Within r2SCAN, Sc4NiRh2Pd (space group #166) is found to have a computed bandgap energy of 0.00 eV. Within r2SCAN, Y3CBi (space group P4/mbm) is found to have a real part of the dielectric constant at a wavelength of 633 nm of -0.19 and an imaginary part of the dielectric function at 633 nm of 8.0.